At the DFT-PBEsol level, a (010)-oriented Zn6Ni5Co surface in Cmmm, no. 65 (5.8 Å slab) shows a vacuum work function of 4.69 eV. According to DFT-HSE06, a (100)-oriented Cu8P surface in I4/mmm, no. 139 (15.1 Å slab) has a vacuum work function of 4.17 eV.